Simulation summary

CdZn2O3 [Cc, no. 9] by r²SCAN => mean longitudinal polar phonon 62 meV